r2SCAN meta-GGA predicts that a Ga atom (bonded to 4 O; 3.44 Å from the defect) at an O vacancy holding one H (charge +1; as H on metal; the missing O was bonded to 3 In and 1 Zn; nearest metals Zn at 1.9 Å, In at 2.0 Å, In at 2.4 Å, In at 2.4 Å and Ga at 3.5 Å) in InGaZnO4 with an amorphous structure (remark: not checked against measurements; a learned potential made the glass; without the cell's charged background, about 0.2 eV higher per unit of positive charge; with the core hole its sign may differ) has an initial-state chemical shift of the Ga 1s binding energy from its mean in the defect-free film of 0.40 eV and a change in the atom's initial-state Ga 1s binding energy on introducing the defect of 0.02 eV.